Computed values

Crystal & System & Method & Remark & Result \\
\hline
dissociation of adsorbed Ta(C2H5)Br4 into Ta(C2H4)Br4* and H* on Al-terminated Al3Ta(110) & - & rev-vdW-DF2 & the barrier may be too low, as DFT didn't follow the whole path & length of the breaking C-H bond in the transition state 1.57 Å; magnitude of the TS imaginary frequency with the slab atoms held fixed 796 cm-1; total net Bader charge of the adsorbed species in the TS geometry -2.00 e; ZPE difference between transition state and initial state -0.11 eV \\
Hf0.5Zr0.5O2 in the antipolar Pbca structure, dual-substituted on the cation sublattice with 3.12% Gd and 3.12% Ta & σ = 0, single SQS configuration, Hf15Zr15GdTaO64 & HSE06 on r2SCAN+rVV10 geometries & not checked against measurements & ΔE relative to the polar Pca2_1 phase -10.4 meV per formula unit \\
gas-phase CI4 fragmenting into CI3 and atomic iodine & - & CCSD(T)//ωB97X-D3(BJ) & not checked against measurements & 0 K bond dissociation energy 1.55 eV \\
H interstitial in 10:1:1 (In:Ga:Zn) amorphous In-Ga-Zn oxide & average over sites, Fermi energy at the conduction band bottom, with respect to ½H2 & HSE06 (relaxed in HSE06) & a learned potential made the glass; not checked against measurements & E^f (q = +1) -1.21 eV; ΔE_f for q = -1, considering only hydridic H for q = -1 1.35 eV \\